Compound	Symmetry	System	Functional	Remark	Result
In6Al3GaP10	Pm	(100)-plane biaxial strain: -3%	DFT (PBEsol)	-	direction-averaged hole mass mh (harmonic mean) 0.227 m_e; total energy per atom referenced to zero strain 20.56 meV atom⁻¹; average in-plane stress (tensile positive) -4.788 GPa
PBr2	P-1	-	GLLB-SC	-	direction-averaged hole mass mh (harmonic mean) 1.571 m_e
Pb2SnSiAs4	I-4	-	r2SCAN meta-GGA	doubtful	direction-averaged hole mass mh (harmonic mean) 0.513 m_e
KP3O8	C2/m	-	DFT (PBEsol)	-	direction-averaged hole mass mh (harmonic mean) 2.083 m_e; optical transition energy (median) 12.60 eV
C3H6N8	P-1	at 1 GPa	HSE06+D3(BJ)	doubtful	direction-averaged hole mass mh (harmonic mean) 2.618 m_e
C2H7N3O2	P-1	(010)-plane biaxial strain: +2.4%	rVV10	doubtful: two programs disagree under rVV10	direction-averaged hole mass mh (harmonic mean) 4.007 m_e
Pb2CdS2Se	C2/m	-	AM05	-	direction-averaged hole mass mh (harmonic mean) 0.225 m_e
SeO2Cl2	Fdd2	external pressure of 8 GPa	GLLB-SC	doubtful	direction-averaged hole mass mh (harmonic mean) 4.413 m_e
RTP (RbTiPO5)	-	external pressure of 10 GPa	r2SCAN meta-GGA	-	direction-averaged hole mass mh (harmonic mean) 1.732 m_e
ZnInGaSe3Te	P1	-2.4% uniaxial strain parallel to [100]	DFT (PBEsol)	-	direction-averaged hole mass mh (harmonic mean) 0.217 m_e; total energy per atom referenced to zero strain 1.579 meV atom⁻¹; σ_uniaxial (tensile > 0) -0.743 GPa
BaIn2B2O7	Cmcm	same cell size and shape as BaGa2B2O7	r2SCAN-L	doubtful	direction-averaged hole mass mh (harmonic mean) 3.009 m_e
BaGe3O4	P-62c	same cell size and shape as BaSn3O4	r2SCAN+rVV10	-	direction-averaged hole mass mh (harmonic mean) 1.076 m_e